InAl3As4 in P-43m, Er on In's site, an ordered alloy by r²SCAN -> Bader charge on Er for defect charge state q = 0 1.72 e
C1 N4 Si2 in Aea2, orthorhombic, Er-for-C substitution by r²SCAN (remark: this charge state isn't settled) -> Bader charge on Er for defect charge state q = +3 2.04 e, Bader charge on Er for defect charge state q = +2 2.04 e, Bader charge on Er for defect charge state q = +1 1.99 e, Bader charge on Er for defect charge state q = 0 1.95 e, Bader charge on Er for defect charge state q = -1 1.99 e, Bader charge on Er for defect charge state q = -2 2.03 e
B-diniobium pentoxide in C2/c, Er_Nb by r²SCAN -> Bader charge on Er for defect charge state q = 0 2.26 e, Bader charge on Er for defect charge state q = -2 2.23 e